Simulation summary

## dissociation of adsorbed MoO2I into adsorbed MoO2 and I on Mo/Si-terminated tetragonal MoSi2(110)
rev-vdW-DF2 results
remark: the saddle has no imaginary mode on a rigid slab
Mo-I distance in the transition state (breaking bond): 5.87 Å
net Bader charge on the adsorbate in the transition state: -1.39 e
zero-point correction to the forward barrier: 0.00 eV